PbGeC2 in P-4m2, +2% uniaxial strain along [110], other dimensions held / PET-OMat-S (machine-learned potential) (remark: without LO-TO splitting) / highest phonon wavenumber at q = 0 (without LO–TO splitting): 598 1/cm
GeO6Si2 in C222, (100) in-plane biaxial strain of -2% / HSE06@PBE / calculated minimum direct band gap: 6.753 eV
OSn, two-dimensional crystal / GGA-PBE / CBM depth below vacuum: 2.39 eV
AlCo4Mo in F-43m / PET-OMat-S (machine-learned potential) / B0: 207 GPa
NiCu in C2/m, +2.4% uniaxial strain along [010], other dimensions held / CHGNet 0.3.0 (machine-learned potential) / total energy per atom referenced to zero strain: 4.637 meV/atom / axial stress under uniaxial loading (tensile positive): 5.373 GPa
InGaSb2 in P3m1 / MACE-MPA-0 (machine-learned potential) (remark: without LO-TO splitting) / highest phonon wavenumber at q = 0 (without LO–TO splitting): 194 1/cm
TaAl in Cmmm / GGA-PBEsol / volume per atom: 16.5 Å³ per atom
ordered In0.5Al1.5O3 in Cm, (100) in-plane biaxial strain of -0.75% / PET-OMat-S (machine-learned potential) / volume per atom: 10.8 Å³ per atom
β-NaS, under 6 GPa / GGA-PBE / softest optical mode frequency at q = 0 (negative if unstable): 93.08 1/cm / ⟨ε∞⟩: 4.540 / directionally averaged long-wavelength refractive index: 2.131
SnPb2C3 in Imm2 / PET-MAD-S 1.6 (machine-learned potential) / formation energy: 1.20 eV atom⁻¹
Se in P3121, +3% biaxial strain in the (0001) plane / PBE+D3(BJ) / a: 4.181 angstrom / length of lattice vector c: 5.055 angstrom / density: 5.139 g/cm³ / mean nearest-neighbour distance: 2.431 angstrom / minimum distance from Se to its nearest neighbors: 2.431 angstrom / maximum first-shell bond length around selenium: 2.431 angstrom [experiment: unstrained Se (hexagonal chains, P3121): density 4.81 g/cm³ (298 K); unstrained Se (hexagonal, P3121): a = 4.36 Å (298 K)]
AuCu5Sn6 in P-3m1, under 2 GPa / r2SCAN meta-GGA / volume change: -2.106 %
ordered Mg0.4Cd0.2Zn0.4Te in Imm2, (010) in-plane biaxial strain of -1.5% / r2SCAN meta-GGA / total energy per atom referenced to zero strain: 3.407 meV/atom / average in-plane stress (σxx + σyy)/2 (tensile > 0): -1.147 GPa
Cl4PbSr in R-3m / r2SCAN meta-GGA / conduction-band effective mass: 0.78 m₀
Ba2CaWO6 in I4/m / WC / conduction-band effective mass: 0.83 m₀
ordered Mg0.25Zn0.75O in Cm, -0.5% [001] uniaxial strain / GGA-PBE / hole effective mass mh* harmonically averaged over directions: 0.676 m₀ / total energy per atom referenced to zero strain: 0.111 meV/atom / axial stress under uniaxial loading (tensile positive): -0.585 GPa